- As9Se2S4 (space group P-1): rev-vdW-DF2 mean atomic volume 21.0 A^3/atom
- CrIn2Se4 (space group Imma): PET-OMat-S (machine-learned potential) mean atomic volume 26.1 A^3/atom
- TaNbSn (space group I4mm): GGA-PBEsol mean atomic volume 18.7 A^3/atom
- Sr2ZnO3 (space group C2/c): r2SCAN+D3(BJ)-ATM mean atomic volume 14.9 A^3/atom